DFT results

* slab model of the monoclinic ZrO2 (001) surface (P21/c, free-standing, 6 cation layers), p(2×1), clean surfaces, 2 substitutional Lu at Zr sites with 1 O vacancy per 54 Å² cell, dopants in the surface cation layer: one-shot HSE06 on r2SCAN+rVV10 orbitals and geometries (remark: the same calculation in r2SCAN+rVV10 missed its lab check; the doped film is only metastable with the dopants in the middle) Lu dopant segregation energy referenced to the mid-film position, negative for favorable segregation -0.375 eV per Lu
* a free-standing (10-10) film of 6 cation layers cut from wurtzite (P63mc) AlN, 3×2 cell, bare, doped with 1 Lu for Al per 92 Å² cell, dopants in the second cation layer: LDA on r2SCAN+rVV10 geometries (remark: the same calculation in r2SCAN+rVV10 missed its lab check) Lu dopant segregation energy referenced to the mid-film position, negative for favorable segregation -0.219 eV per Lu